{"compound": "CaC2-II", "space_group": "C2/c", "method": "DFT-PBEsol", "shear modulus (Hill average) [GPa]": 17.84, "Young's modulus (Hill average) [GPa]": 48.27, "Poisson's ratio (Hill average)": 0.353, "longitudinal speed of sound in a polycrystal [km/s]": 5.866, "transverse speed of sound in a polycrystal [km/s]": 2.795}
{"compound": "monoclinic Pt3Pb3STe5", "space_group": "Cm, no. 8", "method": "PET-OMat-S (machine-learned potential)", "formation energy [eV per atom]": -0.24}